DFT results

| Crystal | Space group | Functional | Remark | N(E) within ~0.2 eV of E_F [states/eV per atom] |
|---|---|---|---|---|
| trigonal HfMoSi2C4 | P3m1, No. 156 | r2SCAN | doubtful | 0.235 |
| orthorhombic Pd-Ag-Cu-Sn compound Pd3Ag2CuSn2 | Pmm2, No. 25 | WC | - | 0.384 |